DFT results

With DD-PBE0 on HSE06 geometries, we obtain for an Ir-for-Ga substitution in wurtzite gallium(III) nitride (charge -1, spin 3/2, about C3v symmetry, nucleus: Ir with 4 N at 2.11 to 2.14 Å, part of the defect and with the most spin) a net spin on the atom (in its Voronoi cell) of 1.967 electrons.
Calculations on a Si-for-P substitution in zincblende gallium(III) phosphide [F-43m, cubic] (charge 0, spin 1/2, about Cs symmetry, nucleus: P with 4 Ga at 2.34 to 2.37 Å, 3.91 Å from the atom with the most spin) with r2SCAN on HSE06 geometries (remark: probably depends on the cell's size; sensitive to the k-mesh) yield a net spin on the atom (in its Voronoi cell) of 0.024 electrons.
Calculations on a S-for-O substitution neighboring a S-for-O substitution in m-hafnium dioxide (charge -1, spin 1/2, on the O site with 3 Hf at a mean 2.08 Å and the O site with 3 Hf at a mean 2.08 Å, about C1 symmetry, nucleus: Hf with 7 O at 2.07 to 2.29 Å, 3.09 Å from the atom with the most spin) with PBEsol on HSE06 geometries yield a net spin on the atom (in its Voronoi cell) of 0.168 electrons.
Calculations on Sb on Hf's site in HfSiO4 [I41/amd] (charge 0, spin 1/2, about D2d symmetry, nucleus: Si with 4 O at 1.62 Å, 3.01 Å from the atom with the most spin, mean of 2 alike) with PBEsol on HSE06 geometries (remark: this charge is never the stable one) yield a net spin on the atom (in its Voronoi cell) of 0.006 electrons.
Calculations on an Ir-for-Si substitution in beta-trisilicon tetranitride (charge -1, spin 1, about Cs symmetry, nucleus: Si with 4 N at 1.67 to 1.79 Å, 2.8 Å from the atom with the most spin) with HSE (remark: the ground state is unsure) yield a net spin on the atom (in its Voronoi cell) of 0.004 electrons, a net s spin on the atom (in its PAW sphere) of -0.001 electrons and a net d spin on the atom (in its PAW sphere) of 0.002 electrons.
With PBEsol on HSE06 geometries, we obtain for a Sn-for-Si substitution neighboring a Hf-for-Si substitution in alpha-quartz silicon dioxide [P3<sub>2</sub>21, trigonal] (charge +1, spin 1/2, about C1 symmetry, nucleus: Si with 4 O at 1.60 to 1.62 Å, 4.67 Å from the atom with the most spin) a net spin on the atom (in its Voronoi cell) of 0.000 electrons.
Calculations on a S-for-C substitution neighboring a Mg-for-Si substitution in 4H-carborundum (4H polytype, charge +1, spin 1/2, on the quasi-cubic site of C and the quasi-cubic site of Si, about C1 symmetry, nucleus: Si with 4 C at 1.87 to 1.91 Å, 1.87 Å from the atom with the most spin) with r2SCAN on HSE06 geometries yield a net spin on the atom (in its Voronoi cell) of 0.002 electrons.
Calculations on a Bi-for-In substitution in bixbyite indium sesquioxide [Ia-3, cubic] (charge +1, spin 1/2, on the In site with 6 O at a mean 2.19 Å, about C2 symmetry, nucleus: Bi with 6 O at 2.17 to 2.25 Å, part of the defect and with the most spin) with DD-PBE0 on HSE06 geometries yield a net spin on the atom (in its Voronoi cell) of 0.188 electrons.
Calculations on a Zn-for-Sn substitution in rutile stannic oxide [P4<sub>2</sub>/mnm, tetragonal] (charge +1, spin 3/2, about Cs symmetry, nucleus: Sn with 6 O at 2.06 to 2.09 Å, 4.24 Å from the atom with the most spin, mean of 2 alike) with PBEsol on HSE06 geometries (remark: a lower, rearranged state exists; not a gapped ground state in this method) yield a net spin on the atom (in its Voronoi cell) of 0.000 electrons.
With PBEsol on HSE06 geometries, we obtain for substitutional Se neighboring substitutional Sb in diamond cubic elemental silicon (charge 0, spin 1/2, about C3v symmetry, nucleus: Si with 4 Si at 2.36 Å, 3.67 Å from the atom with the most spin, mean of 6 alike) (remark: probably depends on the cell's size) a net spin on the atom (in its Voronoi cell) of 0.012 electrons.
With DD-PBE0 on HSE06 geometries, we obtain for Mg on Hf's site next to W on Hf's site in HfZrO4 [Pc] (polar orthorhombic phase, Hf and Zr in alternate (001) planes, charge -2, spin 1, about C1 symmetry, nucleus: Zr with 7 O at 2.07 to 2.31 Å, 3.4 Å from the atom with the most spin) a net spin on the atom (in its Voronoi cell) of 0.007 electrons.
With DD-PBE0 on HSE06 geometries, we obtain for a Co-for-Al substitution in alpha-aluminium oxide [R-3c, rhombohedral] (charge +1, spin 1/2, about C3 symmetry, nucleus: Co with 6 O at 1.86 to 1.90 Å, part of the defect and with the most spin) a net spin on the atom (in its Voronoi cell) of 1.175 electrons.